Simulation summary

formula, symmetry, system, theory, surface energy [J/m²]
neodymium palladium oxide (Nd₂PdO₄), Cmce, (110) surface plane, r2SCAN, 1.37
intermetallic PtZn₄, I4/m, (231) surface plane, r2SCAN, 1.07
hafnium zirconium nitride (HfZr₂N), Cmc2₁, (010) surface plane, r2SCAN, 1.81
ordered K₁.₅Na₀.₅Se, Ibam, (121) surface plane, r2SCAN+rVV10, 0.29
zirconium tantalum silicide (ZrTa₁₁Si₂₄), C2, (111) surface plane, r2SCAN, 2.03
zirconium carbide (Zr₃₂C₃₁), Pm3̄m, (100) surface plane, r2SCAN, 1.68
nickel antimonide (Ni₃Sb), Pmmn, "(021) surface plane, spin-paired calculation", r2SCAN, 1.35
intermetallic LiTi₇Al₂₄, P4/mmm, (100) surface plane, r2SCAN, 1.76